Crystal & System & Method & Remark & Result \\
\hline
monoclinic hafnium(IV) oxide & technetium atom occupying a hafnium lattice site, charge -1, spin 1, about C1 symmetry, nucleus: Tc with 6 O at 2.00 to 2.23 Å, part of the defect and with the most spin & DD-PBE0 on HSE06 geometries & not checked against measurements & quadrupole coupling constant CQ of ⁹⁹Tc -56.0 MHz \\
monoclinic zirconium oxide & substitutional technetium impurity at the zirconium site (Tc_Zr), charge -3, spin 1, about C1 symmetry, nucleus: Tc with 4 O at 1.98 to 2.13 Å and 2 Zr at 2.71 to 2.75 Å, part of the defect and with the most spin & HSE06 hybrid DFT & not checked against measurements; this charge is never the stable one; the ground state is unsure & quadrupole coupling constant CQ of ⁹⁹Tc -27.2 MHz; EFG asymmetry parameter η 0.36 \\